Calculated properties

Calculations on S on O's site in monoclinic ZrO2 (P21/c) (charge -1, spin 1/2, on the O site with 3 Zr at a mean 2.09 Å, about C1 symmetry, nucleus: Zr with 7 O at 2.03 to 2.32 Å, 4.0 Å from the atom with the most spin) with r²SCAN on HSE06 geometries (remark: hardly checked against measurements for such a metal; the orbital term is left out, and may be large; the isotropic part lacks core polarization; in a test radical the isotropic part was over 25% off the all-electron value) yield a ⁹¹Zr anisotropic hyperfine coupling constant b (A∥ = a + 2b) of 0.99 MHz.